With PBEsol, we obtain for Sb₃Ga₂N₄As [R3m, #160] (remark: without LO-TO splitting) a highest Γ-point phonon frequency of 673 1/cm.

With LDA, we obtain for Ir3Pd [R-3m] a volume per atom of 13.9 A^3/atom.

With PBEsol, we obtain for SrAg₂Se₂ [I4/mmm, #139] an E_form of -0.81 eV per atom.

With RPA@PBEsol, we obtain for CrCo5 [P-62m] (remark: doubtful: it includes the strain energy of another functional's geometry) an E_form of 0.09 eV per atom.

With MGGAC, we obtain for K₃NaC₄N₄ [Pm, #6] an electron effective mass of 1.74 m₀.

Calculations on WRhAl [P3₁12, #151] with PBEsol yield a single-crystal elastic constant C33 of 430.1 GPa, a single-crystal elastic constant C44 of 64.46 GPa, a Hill-averaged Poisson ratio of 0.388, a longitudinal wave speed cL in a polycrystal of 5.098 km/s, a polycrystalline transverse sound velocity of 2.185 km/s and a θD from elastic constants of 302.0 K.

With MACE-MPA-0 (machine-learned potential), we obtain for MoPt [P4/mmm, #123] (remark: without LO-TO splitting) a highest Γ-point phonon frequency of 168 1/cm.

With DD-r2SCANH, we obtain for TaNbCo₂Ge₂ [P-4m2, #115] a calculated bandgap of 1.60 eV.

Calculations on CsYHgBr₆ [P312, #149] (at p = 1 GPa) with PBEsol yield a volume per atom of 36.2 A^3/atom.

Calculations on Cd3Hg5S6Se2 [P3m1] with r2SCAN yield an a-axis length of 4.222 Å, a c-axis lattice parameter of 27.61 Å, a crystallographic density Dx of 6.586 g/cc and a mean nearest-neighbour distance of 2.571 Å.

With r2SCAN, we obtain for Fr2CaTe2 [Ibam] a calculated Eg (direct) of 2.653 eV.

Calculations on HfNb₅Pd₂ [Immm, #71] (+2% (100) biaxial strain) with r2SCAN (remark: without LO-TO splitting) yield a highest Γ-point phonon frequency of 215 1/cm.

With PBEsol, we obtain for GaAl₃N₂As₂ [P3m1, #156] (with the lattice vectors of GaAl₃N₂P₂) a lowest q = 0 optical phonon frequency ν_opt (minus sign if imaginary) of 36.98 1/cm.

Calculations on GeS2 [Fdd2] with r2SCAN yield a lowest q = 0 optical phonon frequency ν_opt (minus sign if imaginary) of 35.39 1/cm.

Calculations on LiNi4Sb [F-43m] with PET-OMat-S (machine-learned potential) yield a lowest q = 0 optical phonon frequency ν_opt (minus sign if imaginary) of -45.63 1/cm.

Calculations on Mo₂Ru [Cmme, #67] with SevenNet-l3i5 (machine-learned potential) yield an E_form of 0.12 eV per atom.

With r2SCAN, we obtain for LaPd₄Ag₂ [I4/mmm, #139] an E_form of -0.47 eV per atom.

With HSE06, we obtain for RhSn [P6₃/mmc, #194] (remark: without LO-TO splitting) a highest Γ-point phonon frequency of 213 1/cm.

Calculations on K₂NaAuO [P4/mmm, #123] with SOGGA11 yield a lowest q = 0 optical phonon frequency ν_opt (minus sign if imaginary) of -133.7 1/cm.

Calculations on PdCuGa₂ [P4/mmm, #123] with PET-OMAD-S (machine-learned potential) yield an incompressibility of 131 GPa.

Calculations on MgSn [Pm-3m, #221] with rVV10 yield a calculated bandgap of 0.00 eV.

With CHGNet 0.3.0 (machine-learned potential), we obtain for BaSi₆N₈O [Imm2, #44] (-3.6% (001) biaxial strain) a volume per atom of 11.6 A^3/atom.

With HSE06, we obtain for InGaAl3Sb5 [Imm2] a calculated Eg (direct) of 1.303 eV.

With vdW-DF-cx, we obtain for Ca₂PdAuP₂ [P-6m2, #187] an E_form of -0.98 eV per atom.